Computed values

| Crystal | Symmetry | Case | Method | Result |
|---|---|---|---|---|
| Hf2SnBi3 | P-4m2, tetragonal | - | MACE-MPA-0 (machine-learned potential) | V/N 26.1 Å³ per atom |
| B1 indium arsenide | - | - | GFN1-xTB (tight binding) | frequency of the highest optical mode at Γ in the computed cell 213.1 1/cm |
| La2ZnPtO6 | R-3, rhombohedral | - | r2SCAN+rVV10 | enthalpy of formation -2.51 eV atom⁻¹ |
| 3R-molybdenum disulphide | - | -2% [1-100] uniaxial strain | LDA | ΔE vs. the undeformed cell 5.041 meV/atom; uniaxial tensile stress (negative in compression) -4.835 GPa |